Calculated properties

Task: estimate the r²SCAN result for ScRh3 (space group P63/mmc).
Answer: resistivity × MFP, worst axis 10.6 ×10⁻¹⁶ Ω m²

Task: estimate the r2SCAN+U result for Fe2(PO4)3 (space group R-3c).
Answer: 3d-projected local density of states at the Fermi level per eV per iron atom 0.021, 3p-projected local density of states at the Fermi level per eV per phosphorus atom 0.003 and 2p-projected local density of states at the Fermi level per eV per oxygen atom 0.24

Q: What does HSE06 give for Ti3Ni2Pd2Sb4 (space group Pm)?
A: The computed band gap with SOC is 0.00 eV.

Task: estimate the r2SCAN+U result for SrFeO3 (space group P21/m).
Answer: formation energy relative to the convex hull 135 meV per atom and calculated density 4.30 g/cc
In experiments on SrFeO3 (perovskite, Pm-3m), the density is 5.488 g/cm³ (from unit-cell volume).